Calculations on diffusion of the substitutional P–V_Ru complex along the [1-10]-axis Σ3 (112) symmetric tilt grain boundary of RuAl (CsCl type) with RPBE (remark: not checked against measurements; the defect's lowest form includes an antisite, and might come apart; a path might leave an antisite behind) yield a migration barrier (along [1-10]) of 2.26 eV and a migration barrier (along [11-1]) of 2.93 eV.